LiTl2GaF6 (P-3m1) by PBEsol → me* 0.57 mₑ
Li2TlGaTe4 (I-4) by HSE06 (remark: doubtful) → me* 0.48 mₑ